Computed values

* orthorhombic Be$_4$CuBTe$_6$ (C222, no. 21): r2SCAN+rVV10 (remark: with spin-orbit coupling) decomposition energy (negative if stable) 72 meV/atom
* calcium-ferrite-type CaCr$_2$O$_4$: r2SCAN+U net magnetic moment μ 0.00 μ_B/atom